DFT results

m-HfO₂, Re at the Hf position (Re_Hf), overall spin moment 2 μB when the defect charge is +1, 3 μB when it is 0 by r2SCAN meta-GGA (remark: a lower electronic state was found; the host also self-traps holes; such barriers missed their lab check, and real ones can be far lower) → hole capture barrier from Marcus theory (initial charge state 0) 0.16 eV